DD-r²SCAN predicts that Y_Al in wurtzite AlN (total spin moment of 1 μB in the +1 charge state and 0 μB in the 0 charge state) (remark: such values missed their lab check) has a vertical emission energy for radiative electron capture at charge state +1 of 5.16 eV and a vertical optical ionization energy, hole to the valence band, initial charge state +1 of 1.49 eV. r²SCAN gives Mn substituting for Ti at the coincidence interface of C54 TiSi2(001) with Si-terminated 3C-SiC(111) (1 solute atom/0.59 nm², supercell matching 3:7 surface cells, rotation θ = 10.7°, ε(SiC) = 1.6%, 1%, with a < b < c) (remark: not checked against measurements; an idealized interface, with no sites tried inside the SiC) an E_seg^FS, substitutional solute from bulk TiSi2 to the TiSi2 fracture surface (negative = bound) of -0.86 eV. HSE06 on r²SCAN+rVV10 geometries predicts that a SnSSe (Se-Sn-S from the bottom) on SnS2 bilayer in AbC BcA stacking (stacking listed bottom to top, anions in uppercase, layers strained to a common in-plane lattice constant) (remark: not checked against measurements) has a VBM at Γ relative to the vacuum level above of -6.779 eV, a contribution of layer 1 from the bottom to the valence band maximum of 0.00 %, a contribution of layer 2 from the bottom to the valence band maximum of 100 %, a CBM energy at the M point referenced to the top-surface vacuum level of -5.437 eV, a fraction of the CBM state localized on layer 1 from the bottom of 72 % and a fraction of the CBM state localized on layer 2 from the bottom of 28 %. r²SCAN molecular dynamics gives one impact of a neutral 25 eV Ar atom on F-covered W(110) (14.2 F nm⁻², added to the bare surface) (incident along the normal, aimed at a point 0.1 Å from the middle of the widest gap between the top atoms, on a line that passes 1.92 Å from F 1.6 Å above the top and 1.74 Å from F 1.2 Å above the top, slab at 0 K) (remark: one trajectory, not a mean) a residual kinetic energy of the retained atoms when the run ends at 162 fs of 6.51 eV, a net potential energy gained by the end of the 162 fs simulation of 8.56 eV and a time-integrated power lost through damping to the surrounding solid at the end of the 162 fs trajectory of 0.89 eV. HSE06 ΔSCF on r²SCAN geometries predicts that a Zn atom (with a share of the trapped electrons; neighbours O at 1.97, 2.09 and 2.12 Å; nearest metal In at 2.55 Å; 4.7 Å from the defect) at interstitial H (charge -1; as a hydroxyl; nearest metals In at 2.6 Å, Zn at 2.7 Å, In at 2.7 Å, Zn at 2.9 Å and Zn at 2.9 Å) in amorphous In-Zn oxide (In:Zn = 1:3) (remark: not checked against measurements; a learned potential made the glass; it may ionize in a larger cell; metals trap two of the electrons, and in HSE06 such forms are almost never as stable as charge +1; includes a lasting rearrangement of the glass; without the cell's charged background, about 0.2 eV higher per unit of positive charge) has a ΔBE(Zn 2p) relative to the Zn mean in the defect-free film of 0.25 eV. transition-state theory with Eckart tunneling on ωB97M-V//ωB97X-D3(BJ) gives TaH2Cl3 + H2 → TaH3Cl2 + HCl (gas-phase protonolysis) (remark: this method missed its lab check on rates) a base-10 logarithm of the high-pressure-limit probability of reaction per collision at 100 °C of -20.5, a base-10 logarithm of the high-pressure-limit probability of reaction per collision at 200 °C of -16.7, a base-10 logarithm of the high-pressure-limit probability of reaction per collision at 300 °C of -14.3 and a base-10 logarithm of the high-pressure-limit probability of reaction per collision at 400 °C of -12.5. r²SCAN with semicore states predicts that a Ga atom (bonded to 4 O at 1.80 to 1.86 Å) in amorphous In-Ga-Zn oxide (In:Ga:Zn = 2:1:2) (defect-free, quenched sample 6) (remark: such values missed their lab check; a learned potential made the glass) has a C_Q (e²qQ/h) of ⁷¹Ga of -17.2 MHz. HSE06 gives missing O atom with N added, near the boundary of amorphous Al2O3 on amorphous InGaZn4O7 (z = 6.4 Å into amorphous InGaZn4O7, with z = 0 at interface 1) (remark: one site in one model; a metastable level; includes a wider rearrangement of the stack; this method missed its lab check) a (+4/+3) charge transition level above the VBM of amorphous InGaZn4O7 of 1.19 eV and a (+3/+2) charge transition level above the VBM of amorphous InGaZn4O7 of 1.21 eV. HSE06 predicts that the Zn_Ga–Cd_Ga complex in cubic GaP (most stable geometry for each charge state) (remark: the pair may not be bound; not checked against measurements) has a (-/2-) level relative to the valence band maximum of 0.51 eV, a pressure coefficient of ε(-1/-2) − EV of 3 meV/GPa and a d(EC − ET)/dp, -1/-2 level of -23 meV/GPa. r²SCAN+rVV10 gives a Si dangling bond (backed by two Si and one O) near the interface of SiO2 on Si(001) (1.2 Å into the Si from interface 1, total charge 0, reaction: Si-F + H2O → Si-OH + HF) (remark: one path at one site in one model; not checked against measurements) an initial-state energy EIS referenced to the isolated neutral passivated dangling bond and H2O(g) of -0.64 eV, an energy at the top of the reaction barrier, taking the isolated uncharged passivated site plus H2O in vacuum as zero of 0.87 eV and a final-state energy minus the summed energies of the separate neutral passivated site and gas-phase H2O molecule of -0.23 eV. r²SCAN gives a Si vacancy with added H near the interface of Si3N4 on Si(001) (z = 1.2 Å into Si, with z = 0 at interface 1) (remark: one site in one model; a metastable level in HSE06; the passivant doesn't stay bonded at the defect; includes a wider rearrangement of the stack; its rebonding leaves an atom further out short of a bond; its depth differs with its charge; the same calculation in HSE06 missed its lab check) an energy of the +1/0 charge transition level above the valence-band maximum of silicon of 0.05 eV. optB88-vdW//rev-vdW-DF2 gives SiCl4 adsorbed on Ni/Si-terminated NiSi(111) precovered with 0.6 iPr-dad per nm² (1.54 nm² cell, iPr-dad: 1,4-diisopropyl-1,4-diazabutadiene) (remark: the same calculation in rev-vdW-DF2 missed its lab check on clean surfaces; the clean surface's cell may differ in width) a ΔΔE_ads vs. clean surface (positive = weaker binding) of -0.14 eV. r²SCAN+rVV10 with PBEsol's Born charges and ε∞ predicts that rutile TiO2 with 2 Sc for Ti and 1 O vacancy in 24 formula units (lowest arrangement found, stress-free, space group P1, the ideal rutile cell's axes a ≤ b, single domain at 0 K and fixed strain) (remark: this method missed its lab check; the cell is polar, so this may be a frozen ferroelectric's response; undoped rutile TiO2 comes out much too soft) has a smallest principal static dielectric constant εs,min of 119, an intermediate principal static dielectric constant of 226 and a largest eigenvalue of the static dielectric tensor of 354. r²SCAN predicts that an O atom (bonded to 1 In and 3 Zn; 2.76 Å from the defect) at interstitial H (charge -1; as a hydroxyl; nearest metals Ga at 2.5 Å, Zn at 2.5 Å, In at 3.0 Å, In at 3.0 Å and Ga at 3.0 Å) in amorphous In-Ga-Zn oxide (In:Ga:Zn = 1:3:6) (remark: such values missed their lab check; a learned potential made the glass; it may ionize in a larger cell; metals trap two of the electrons, and in HSE06 such forms are almost never as stable as charge +1) has a nuclear quadrupole coupling constant C_Q of ¹⁷O of -2.23 MHz and an asymmetry parameter η of the electric field gradient tensor of 0.41. HSE06 predicts that the Sr_Zr–F_O complex in baddeleyite (ZrO2) (charge 0, spin 1/2, on the O site with 3 Zr at a mean 2.09 Å, about C1 symmetry, nucleus: Zr with 7 O at 2.04 to 2.31 Å, 3.94 Å from the atom with the most spin) (remark: this charge is never the stable one) has a site spin magnetisation (Voronoi-cell integration) of 0.007 electrons, a PAW-sphere s spin population of the atom of 0.001 electrons, a PAW-sphere p spin population of the atom of 0.002 electrons and a d-projected spin magnetization within the atom's PAW sphere of 0.002 electrons. r²SCAN on HSE06 geometries predicts that C on O's site next to W on Hf's site in HfZrO4 in Pc (polar orthorhombic phase, Hf and Zr in alternate (001) planes, charge +1, spin 1/2, on the O site with 2 Hf and 1 Zr at a mean 2.11 Å, about C1 symmetry, nucleus: O with 1 W at 2.01 Å and 2 Zr at 2.10 to 2.22 Å, 2.78 Å from the atom with the most spin) (remark: this charge is never the stable one) has a nuclear quadrupole coupling constant of ¹⁷O of -3.45 MHz and a site spin magnetisation (Voronoi-cell integration) of 0.037 electrons.